First-principles data

Within G0W0 from r²SCAN, Nb3ScC4 (Pm-3m) is found to have a lifetime of electrons at 2 eV by G0W0 of 7.9 fs, an inelastic mean free path of electrons at 2 eV by G0W0 of 4.4 nm, an inelastic mean free path of electrons at 5 eV by G0W0 of 1.2 nm, a lifetime of holes at 2 eV by G0W0 of 14.0 fs and an inelastic mean free path of holes at 2 eV by G0W0 of 8.6 nm.
GaV5C2 (P63/mmc) was studied in r²SCAN+rVV10, from the optical spectrum, where its plasma energy of the free electrons equals 3.48 eV.
Within DFT (r2SCAN), the (1 0 -2) surface of Pd5B (P21/c) is found to have a surface energy of 1.68 J/m2.
Within hybrid DFT (HSE06), Cu2SiO3 (Cmc21) is found to have a net moment of 0.00 μB/atom.